First-principles data

With r²SCAN+rVV10, we obtain for the reaction Si-N + H2 → Si-H + H-N of one molecule with one Si-N bond in vitreous Si<sub>4</sub>O<sub>5</sub>N<sub>2</sub> (mean over 3 typical bonds) (remark: this method missed its lab check on reaction energies; a learned potential made the glass; at some sites the attacked bond doesn't fully break) a reaction energy ΔE referenced to the isolated molecule and the bare glass, negative if favorable of 1.42 eV.